HSE06 hybrid DFT predicts that Cr in an interstitial position (Cr_i) in diamond cubic Si (charge +1, spin 5/2, about Td symmetry, nucleus: Si with 4 Si at 2.35 to 2.36 Å, 4.53 Å from the atom with the most spin, mean of 12 alike) (remark: the isotropic part lacks core polarization) has a ²⁹Si isotropic hf coupling (Axx + Ayy + Azz)/3 of -2.18 MHz and an A_dip(²⁹Si) (A∥ = A_iso + 2A_dip) of -0.20 MHz.